DFT results

At the LAK on r2SCAN geometries level, F-43m 3C-SiC with Ge impurities filling 3.12% of the C sites (N_Ge = 1.5×10²¹ cm⁻³) (periodic dopants in the neutral charge state, lattice vectors of the r2SCAN-relaxed undoped host, spin-orbit effects omitted) (remark: not checked against measurements) shows a conduction-band shift ΔE_c relative to the undoped crystal, aligned at the host cores of -0.039 eV, a spectral weight retained by the conduction band edge of 98 % and a germanium character of the conduction band edge of 2.5 %. According to LAK on r2SCAN geometries, F-43m 3C-SiC with Ga impurities filling 3.12% of the C sites (N_Ga = 1.5×10²¹ cm⁻³) (periodic dopants in the neutral charge state, lattice vectors of the r2SCAN-relaxed undoped host, spin-orbit effects omitted) (remark: not checked against measurements) has a conduction-band shift ΔE_c relative to the undoped crystal, aligned at the host cores of 0.016 eV, a spectral weight retained by the conduction band edge of 96 %, a gallium character of the conduction band edge of 3.1 % and an energy of the minority-spin conduction band edge relative to the majority-spin edge of 0.013 eV.